Calculated properties

1. BaGe (Cmcm, orthorhombic): DFT-r2SCAN (remark: doubtful) mean Fermi velocity 2.852 10⁵ m/s
2. Ti2SiGe (P-6m2): DFT (LDA) mean Fermi velocity 3.000 10⁵ m/s
3. HfSi (Pm-3m, cubic): DFT-r2SCAN (remark: doubtful) mean Fermi velocity 3.240 10⁵ m/s
4. Au2SnBi (P-6m2): DFT-PBE (remark: doubtful) mean Fermi velocity 8.272 10⁵ m/s
5. Mo2NbY (P2/m, monoclinic): DFT-PBEsol (remark: doubtful) mean Fermi velocity 3.805 10⁵ m/s
6. SnCdS2 (P4mm), on the lattice of SnZnS2: DFT (LDA) mean Fermi velocity 3.621 10⁵ m/s
7. hcp Mg (P63/mmc), at 0.5 GPa: DFT-PBE (remark: doubtful) mean Fermi velocity 9.221 10⁵ m/s
8. Pt2CuZn (Fm-3m): WC mean Fermi velocity 9.734 10⁵ m/s
9. ZrN (P63/mmc, hexagonal), uniaxially strained by -3% along [1-100]: PW91 (remark: doubtful) mean Fermi velocity 4.704 10⁵ m/s
10. NiFe2 (P-3m1, trigonal), biaxially strained by -1% in the (0001) plane: DFT-PBE mean Fermi velocity 3.044 10⁵ m/s, largest spin moment on one atom 2.481 μB, energy relative to the unstrained cell 2.391 meV/atom, mean in-plane stress, positive in tension -3.749 GPa
11. simple cubic Sb: PBE+D4 mean Fermi velocity 15.83 10⁵ m/s
12. Ta2Nb (P-3m1, trigonal), cell parameters taken from NbW2: DFT-PBEsol (remark: doubtful) mean Fermi velocity 4.239 10⁵ m/s
13. TaSi (P63/mmc, hexagonal): DFT (LDA) (remark: doubtful) mean Fermi velocity 3.855 10⁵ m/s
14. Al2Ni (P-3m1, trigonal), +1.5% biaxial strain in (0001), no Poisson relaxation: DFT-PBEsol (remark: doubtful) mean Fermi velocity 5.756 10⁵ m/s
15. Co3Pd (Cmmm, orthorhombic): WC mean Fermi velocity 2.750 10⁵ m/s, spin polarisation near the Fermi level -76.71 %, largest spin moment on one atom 1.825 μB
16. GeVCSn (R3m, rhombohedral), pressure: 8 GPa: rev-vdW-DF2 mean Fermi velocity 5.289 10⁵ m/s
17. TiZr (Pmmn): DFT-PBEsol (remark: doubtful) mean Fermi velocity 2.407 10⁵ m/s
18. CdGeBi2 (P-4m2, tetragonal): LAK (remark: doubtful) mean Fermi velocity 6.549 10⁵ m/s
19. SnAuAg (I4mm, tetragonal): DFT-PBEsol (remark: doubtful) mean Fermi velocity 10.77 10⁵ m/s
20. TaN (P63mc, hexagonal): SCAN (remark: doubtful) mean Fermi velocity 3.001 10⁵ m/s
21. RuMgP2 (R3m, rhombohedral), cell parameters taken from CdRuP2: DFT-PBE mean Fermi velocity 3.165 10⁵ m/s
22. SnHgGa2 (Cm, monoclinic): DFT-PBEsol (remark: doubtful) mean Fermi velocity 11.35 10⁵ m/s
23. AlCuAg (P3m1, trigonal): DFT-PBEsol mean Fermi velocity 9.326 10⁵ m/s
24. AlCuNb2 (Pmmm, orthorhombic): DFT (LDA) (remark: doubtful) mean Fermi velocity 3.488 10⁵ m/s
25. HgSb3 (I4/mmm, tetragonal): vdW-DF-cx mean Fermi velocity 10.17 10⁵ m/s
26. Ag2CuSn (P3m1): DFT-PBE (remark: doubtful) mean Fermi velocity 9.241 10⁵ m/s
27. ZnPtNa2 (P4/mmm, tetragonal): DFT-PBE (remark: doubtful) mean Fermi velocity 8.425 10⁵ m/s
28. CsCl-type MnV, shear strain of +3.6% between the [001] and [110] directions: DFT-PBEsol mean Fermi velocity 5.031 10⁵ m/s, energy relative to the unstrained cell 4.803 meV/atom, shear stress 3.605 GPa
29. half-Heusler ErNiSb (F-43m), -1.5% biaxial strain in the (001) plane: DFT (LDA) mean Fermi velocity 0.432 10⁵ m/s, spin polarisation near the Fermi level -93.76 %, largest spin moment on one atom 2.587 μB
30. WGe (Pmma, orthorhombic): DFT-PBEsol (remark: doubtful) mean Fermi velocity 4.034 10⁵ m/s
31. hcp Au: LDA+SOC mean Fermi velocity 11.66 10⁵ m/s
32. AlCuNiCo (P4mm, tetragonal), cell parameters taken from IrNiCuAl: DFT-PBE (remark: doubtful) mean Fermi velocity 2.474 10⁵ m/s